Calculated properties

- MoTiHf4Si4 in P4/m, no. 83: SCAN (remark: doubtful: it includes the strain energy of another functional's geometry) mixing energy relative to Hf5MoSi4 and Ti5MoSi4 in the P4/m structure -16.67 meV atom⁻¹
- MoTi4HfSi4 in P4/m, no. 83: vdW-DF-C09 (remark: doubtful: it includes the strain energy of another functional's geometry) mixing energy relative to Hf5MoSi4 and Ti5MoSi4 in the P4/m structure 22.29 meV atom⁻¹
- Hf2Ti3MoSi4 in Pm: SCAN (remark: doubtful: it includes the strain energy of another functional's geometry) mixing energy relative to Hf5MoSi4 and Ti5MoSi4 in the P4/m structure 32.28 meV atom⁻¹